compound, space group, functional, remark, E_f [eV per atom]
Zr₂NbNiSi₄, Pm, DFT-PBEsol, doubtful: it includes the strain energy of another functional's geometry, -0.66